DFT results

When the reaction Rh(C2H4)2Cp(g) + 20 O3(g) → Rh(s) + 9 CO2(g) + 9/2 H2(g) + 20 O2(g) + 2 H2O(g) is calculated with r2SCAN+rVV10//rev-vdW-DF2 (remark: this method missed its lab check, putting depositions too far uphill), the electronic reaction energy ΔEr is -76.37 eV, the reaction free energy at 200 °C with each gas at 1 bar is -86.21 eV, the reaction free energy at 300 °C with each gas at 1 bar is -88.18 eV and the reaction free energy at 400 °C with each gas at 1 bar is -90.12 eV.
When Ru(s) formation from Ru(PF3)5(g) and 15 CH3CH(CH3)OH(g) with 15 CH3C(CH3)O(g), 5 PH3(g) and 15 HF(g) as by-products is calculated with rev-vdW-DF2 (remark: this method missed its lab check, putting depositions too far uphill), the electronic reaction energy ΔEr is 20.32 eV, the reaction free energy at 200 °C with each gas at 1 bar is 2.74 eV, the reaction free energy at 300 °C with each gas at 1 bar is -0.35 eV and the reaction free energy at 400 °C with each gas at 1 bar is -3.45 eV.
We ran optB88-vdW//rev-vdW-DF2 on the reaction MoBr4(g) + 8 SiH3Cl(g) → MoSi2(s) + 2 SiBr2(g) + 4 SiCl2(g) + 12 H2(g) (remark: this method missed its lab check, putting depositions too far uphill) and found that its electronic reaction energy ΔEr is 4.54 eV, its reaction free energy at 200 °C with each gas at 1 bar is -1.20 eV, its reaction free energy at 300 °C with each gas at 1 bar is -2.26 eV and its reaction free energy at 400 °C with each gas at 1 bar is -3.33 eV.
We ran rev-vdW-DF2 on the reaction Ni(iPr-dad)2(g) + Si2H6(g) → NiSi2(s) + iPr-dad(g) + CH3CHCH2(g) + CH2CCH2(g) + 2 HCN(g) + 5 H2(g) (iPr-dad: 1,4-diisopropyl-1,4-diazabutadiene) (remark: this method missed its lab check, putting depositions too far uphill) and found that its electronic reaction energy ΔEr is 4.95 eV, its reaction free energy at 200 °C with each gas at 1 bar is -1.59 eV, its reaction free energy at 300 °C with each gas at 1 bar is -2.76 eV and its reaction free energy at 400 °C with each gas at 1 bar is -3.93 eV.
When the reaction MoO2(acac)2(g) + 1/2 N2O(g) → Mo(s) + 7/2 CH3CHO(g) + 3 CO(g) + 1/2 N2(g) (acac: acetylacetonate) is calculated with optB88-vdW//rev-vdW-DF2 (remark: this method missed its lab check, putting depositions too far uphill), the electronic reaction energy ΔEr is 5.60 eV, the reaction free energy at 200 °C with each gas at 1 bar is 0.73 eV, the reaction free energy at 300 °C with each gas at 1 bar is -0.18 eV and the reaction free energy at 400 °C with each gas at 1 bar is -1.08 eV.
When the reaction TaI5(g) + 2 SiCl4(g) + 13/2 H2(g) → TaSi2(s) + 8 HCl(g) + 5 HI(g) is calculated with r2SCAN+rVV10//rev-vdW-DF2 (remark: this method missed its lab check, putting depositions too far uphill), the electronic reaction energy ΔEr is 8.40 eV, the reaction free energy at 200 °C with each gas at 1 bar is 5.56 eV, the reaction free energy at 300 °C with each gas at 1 bar is 5.00 eV and the reaction free energy at 400 °C with each gas at 1 bar is 4.44 eV.
We ran optB88-vdW//rev-vdW-DF2 on the reaction Ir(MeCp)(chd)(g) + 24 H2O(g) → Ir(s) + 12 CO2(g) + 63/2 H2(g) (chd: 1,3-cyclohexadiene) (remark: this method missed its lab check, putting depositions too far uphill) and found that its electronic reaction energy ΔEr is 8.88 eV, its reaction free energy at 200 °C with each gas at 1 bar is -6.09 eV, its reaction free energy at 300 °C with each gas at 1 bar is -8.05 eV and its reaction free energy at 400 °C with each gas at 1 bar is -10.10 eV.
We ran RPBE//rev-vdW-DF2 on the reaction Co(acac)2(g) + Al(C2H5)3(g) → CoAl(s) + 6 C2H4(g) + 4 CO(g) + 5/2 H2(g) (acac: acetylacetonate) (remark: this method missed its lab check, putting depositions too far uphill) and found that its electronic reaction energy ΔEr is 6.30 eV, its reaction free energy at 200 °C with each gas at 1 bar is -2.11 eV, its reaction free energy at 300 °C with each gas at 1 bar is -3.62 eV and its reaction free energy at 400 °C with each gas at 1 bar is -5.12 eV.
When the reaction 9 AlH3(N(CH3)3)(g) + Co2(CO)8(g) → Co2Al9(s) + 9 N(CH3)3(g) + 8 CO(g) + 27/2 H2(g) is calculated with r2SCAN+rVV10//rev-vdW-DF2 (remark: this method missed its lab check, putting depositions too far uphill), the electronic reaction energy ΔEr is 3.56 eV, the reaction free energy at 200 °C with each gas at 1 bar is -9.74 eV, the reaction free energy at 300 °C with each gas at 1 bar is -12.29 eV and the reaction free energy at 400 °C with each gas at 1 bar is -14.85 eV.
We ran rev-vdW-DF2 on the reaction 11 Al(C2H5)3(g) + RuF5(g) → RuAl6(s) + 5 Al(C2H5)2F(g) + 23/2 C2H4(g) + 23/2 C2H6(g) (remark: this method missed its lab check, putting depositions too far uphill) and found that its electronic reaction energy ΔEr is -12.23 eV, its reaction free energy at 200 °C with each gas at 1 bar is -22.22 eV, its reaction free energy at 300 °C with each gas at 1 bar is -24.20 eV and its reaction free energy at 400 °C with each gas at 1 bar is -26.10 eV.